DFT results

Formula; Symmetry; System; Theory; Defect formation energy [eV]
In7AlP4As4; Cmm2, #35; V_As^{0} (next to 4 In), 32-atom simulation cell, with respect to the elemental phases; PET-OMAD-S+D3(BJ) (machine-learned potential); 2.21